DFT results

- ordered Ge0.25Si0.75C (space group P-4m2), -3% uniaxial strain along [001]: r²SCAN computed energy band gap 1.63 eV